Computed values

- rutile stannic oxide, Ge_Sn center, defect charge q = 0, orientation-averaged: HSE06 (partly with r2SCAN force constants) + T-matrix and Boltzmann transport (remark: the same calculation in r2SCAN missed its lab check) defect concentration at which κ_latt(300 K) is 10% below its defect-free value 1.1e+20 per cm³
- zinc-blende AlAs (F-43m), interstitial Fe, neutral, 2 unpaired electrons: HSE06 (partly with r2SCAN force constants) + T-matrix and Boltzmann transport (remark: the same calculation in r2SCAN missed its lab check; leaves out scattering by the defect's spin or reorientation) defect concentration at which κ_latt(300 K) is 10% below its defect-free value 8.3e+18 per cm³, defect concentration at which κ_latt(300 K) is 50% below its defect-free value 1.1e+20 per cm³
- corundum (aluminium oxide), Er_Al center, defect charge q = 0, orientation-averaged: r2SCAN + T-matrix and Boltzmann transport (remark: this method missed its lab check; may not be converged in the phonon mesh) defect concentration at which κ_latt(300 K) is 10% below its defect-free value 1.3e+19 per cm³, defect concentration at which κ_latt(300 K) is 50% below its defect-free value 2.5e+20 per cm³
- corundum-type gallia, H_O center, +1 charge state, excluding phonon scattering by free carriers, isotropic average: HSE06 (partly with r2SCAN force constants) + T-matrix and Boltzmann transport (remark: the same calculation in r2SCAN missed its lab check on dopants that give free carriers; the defect's scattering is probably a little low) defect concentration at which κ_latt(300 K) is 10% below its defect-free value 1.7e+20 per cm³
- 3C-carborundum, Fe_Si center, charge state +1, 1 unpaired electron, free-carrier scattering neglected: HSE06 (partly with r2SCAN force constants) + T-matrix and Boltzmann transport (remark: the same calculation in r2SCAN missed its lab check on dopants that give free carriers; the defect's scattering is probably a little low; leaves out scattering by the defect's spin or reorientation; may not be converged in the phonon mesh; from a small supercell, whose images affect the defect strongly) defect concentration at which κ_latt(300 K) is 10% below its defect-free value 4.9e+18 per cm³, defect concentration at which κ_latt(300 K) is 50% below its defect-free value 1e+20 per cm³
- IGZO (ZnInGaO4) (R3m), As_In center, charge-neutral defect, ordered configuration, averaged over crystal directions: HSE06 (partly with r2SCAN force constants) + T-matrix and Boltzmann transport (remark: the same calculation in r2SCAN missed its lab check; the real, disordered material conducts heat much less well) defect concentration at which κ_latt(300 K) is 10% below its defect-free value 4.9e+19 per cm³
- aluminium nitride (AlN), vacancy on the N sublattice, +3 charge state, excluding phonon scattering by free carriers, isotropic average: HSE06 (partly with r2SCAN force constants) + T-matrix and Boltzmann transport (remark: the same calculation in r2SCAN missed its lab check on dopants that give free carriers; the defect's scattering is probably a little low; a lower structure may have been missed; this charge state may not be the stable one) defect concentration at which κ_latt(300 K) is 10% below its defect-free value 4.2e+18 per cm³, defect concentration at which κ_latt(300 K) is 50% below its defect-free value 6.1e+19 per cm³
- zinc-blende GeSi, Ga_Ge center, ordered host, defect in charge state -1, excluding free-carrier scattering: HSE06 (partly with r2SCAN force constants) + T-matrix and Boltzmann transport (remark: the same calculation in r2SCAN missed its lab check on dopants that give free carriers; the real, disordered material conducts heat much less well) defect concentration at which κ_latt(300 K) is 10% below its defect-free value 8.2e+19 per cm³
- β-trisilicon tetranitride, C_Si center, defect charge q = 0, orientation-averaged: r2SCAN + T-matrix and Boltzmann transport (remark: this method missed its lab check; this method makes the pure crystal's conductivity far too high; a defect's relative effect may be much too large) defect concentration at which κ_latt(300 K) is 10% below its defect-free value 3.3e+19 per cm³, defect concentration at which κ_latt(300 K) is 50% below its defect-free value 5.4e+20 per cm³
- bixbyite indium sesquioxide, Ni_In center, indium site of S6 point symmetry, charge q = +1, scattering from mobile carriers omitted: HSE06 (partly with r2SCAN force constants) + T-matrix and Boltzmann transport (remark: the same calculation in r2SCAN missed its lab check on dopants that give free carriers; the defect's scattering is probably a little low; the change in the bonds probably reaches beyond the atoms calculated) defect concentration at which κ_latt(300 K) is 10% below its defect-free value 1.7e+20 per cm³
- cubic boron monophosphide, Ni_i center, zero net charge: HSE06 (partly with r2SCAN force constants) + T-matrix and Boltzmann transport (remark: the same calculation in r2SCAN missed its lab check) defect concentration at which κ_latt(300 K) is 10% below its defect-free value 3.9e+18 per cm³, defect concentration at which κ_latt(300 K) is 50% below its defect-free value 7.6e+19 per cm³
- C (Fd-3m), Fe on C's site, neutral: HSE06 (partly with r2SCAN force constants) + T-matrix and Boltzmann transport (remark: the same calculation in r2SCAN missed its lab check; from a small supercell, whose images affect the defect strongly) defect concentration at which κ_latt(300 K) is 10% below its defect-free value 1.4e+18 per cm³, defect concentration at which κ_latt(300 K) is 50% below its defect-free value 2.4e+19 per cm³
- cubic boron monoarsenide, Sb_B center, charge state +1, 1 unpaired electron, free-carrier scattering neglected: HSE06 (partly with r2SCAN force constants) + T-matrix and Boltzmann transport (remark: the same calculation in r2SCAN missed its lab check on dopants that give free carriers; leaves out scattering by the defect's spin or reorientation; from a small supercell, whose images affect the defect strongly) defect concentration at which κ_latt(300 K) is 10% below its defect-free value 4.2e+17 per cm³, defect concentration at which κ_latt(300 K) is 50% below its defect-free value 4.4e+18 per cm³
- indium(III) arsenide (InAs), B_In center, zero net charge: r2SCAN + T-matrix and Boltzmann transport (remark: this method missed its lab check; the host's gap nearly or wholly closes in this functional) defect concentration at which κ_latt(300 K) is 10% below its defect-free value 1.3e+19 per cm³, defect concentration at which κ_latt(300 K) is 50% below its defect-free value 2e+20 per cm³
- gallium(III) arsenide (GaAs), Mo_i center, zero net charge: r2SCAN + T-matrix and Boltzmann transport (remark: this method missed its lab check) defect concentration at which κ_latt(300 K) is 10% below its defect-free value 6.9e+18 per cm³, defect concentration at which κ_latt(300 K) is 50% below its defect-free value 1.1e+20 per cm³
- zinc-blende AlP (F-43m), vacancy on Al's site, charge -3, no free-carrier scattering: HSE06 (partly with r2SCAN force constants) + T-matrix and Boltzmann transport (remark: the same calculation in r2SCAN missed its lab check on dopants that give free carriers; the defect's scattering is probably a little low; the change in the bonds probably reaches beyond the atoms calculated; a lower structure may have been missed; this charge state may not be the stable one) defect concentration at which κ_latt(300 K) is 10% below its defect-free value 4.1e+18 per cm³, defect concentration at which κ_latt(300 K) is 50% below its defect-free value 5.9e+19 per cm³